Calculations on Hg3Zn5S3Se5 in P3m1 with HSE06 yield a lattice constant a of 4.078 Å and a lattice constant c of 26.86 Å.

With PBEsol, we obtain for a neutral F vacancy (next to 8 F, 2 La, 1 Na and 1 Sr) in NaSrLaF6 in P3 (27-atom cell) a mean outward shift of the defect site's first shell of neighbours of -0.002 Å and a largest shift of a host atom of 0.052 Å.

Calculations on the point defect Mg_Ge in Y5Ge3 in P63/mcm, #193 (1 of 12 replaced) with HSE06 yield a density of states within about 0.4 eV of the Fermi level of 0.493 states/eV per atom.

With r2SCAN+SOC, we obtain for the (110) surface of PtTi in P4/mmm, #123 (film 5.9 angstroms in thickness) (remark: doubtful: it includes the strain energy of another functional's geometry) a surface energy of 2.26 J/m².

With r2SCAN+rVV10, we obtain for the (100) surface of Cu2AgNi in I4/mmm, #139 (film 7.5 angstroms in thickness) a work function of 4.62 eV.

With MACE-MPA-0 (machine-learned potential), we obtain for Ni15PtCo4 in P4/mmm, #123 a shear modulus (Hill average) of 104.7 GPa, a Young's modulus (Hill average) of 271.5 GPa, an elastic constant C11 of 315.6 GPa, an elastic constant C12 of 174.8 GPa, an elastic constant C13 of 176.3 GPa and an elastic constant C33 of 312.5 GPa.

Calculations on K3Sb2 in C2/c, #15 with r2SCAN yield a formation energy of -0.55 eV per atom.

Calculations on Zn2CdSe3 in I-4m2, #119 with DD-RSH-CAM yield a calculated widest gap near the Fermi level of 2.385 eV and a calculated gap between filled and empty levels of 2.385 eV.

Calculations on the point defect Br_S in GaAuS2 in R-3m, #166 (12.5% Br doping) with r2SCAN yield a lattice constant a of 3.637 Å, a lattice constant c of 21.56 Å, a mean distance from the doped site to its 4 nearest neighbours of 2.738 Å and a change in volume per atom of 2.211 %.

With r2SCAN, we obtain for the (11-20) surface of AlGa3P2Sb2 in R3m, #160 (film 4.1 angstroms in thickness) an electron affinity of 3.64 eV.

With r2SCAN, we obtain for InMg5 in Cmmm, #65 a lattice constant a of 4.477 Å, a lattice constant b of 13.42 Å and a lattice constant c of 4.474 Å.

Calculations on the (11-20) surface of In4Ag2RhBa in R-3m, #166 (film 6.9 angstroms in thickness) with r2SCAN yield a mean distance to the nearest neighbour of 2.873 Å, a distance between the film's outermost nuclei of 5.160 Å and a shortest distance between two atoms of 2.677 Å.

With r2SCAN, we obtain for the (11-20) surface of NiCsBr3 in P63/mmc, #194 (film 7.4 angstroms in thickness) a largest spin moment on one atom of 1.551 μB.

Calculations on Al2GaSb3 in Cc, #9 with HSE06 yield a lattice constant a of 7.544 Å, a lattice constant b of 13.07 Å, a lattice constant c of 7.544 Å, a density of 4.632 g/cm³, a mean distance to the nearest neighbour of 2.664 Å and a β of the conventional cell of 109.5 °.

With PBEsol+DMFT, we obtain for Ni6Pt4CoFe in Immm, #71 a largest lasting moment of a d shell in the paramagnet of 2.703 μB and a largest instantaneous moment of a d shell of 2.888 μB.

With r2SCAN+rVV10, we obtain for the point defect As_Se (site 3 of 5) in ordered GeS0.125Se0.875 in Pm, #6 (1 of 14 replaced) a calculated widest gap near the Fermi level of 0.990 eV and a calculated gap between filled and empty levels of 0.000 eV.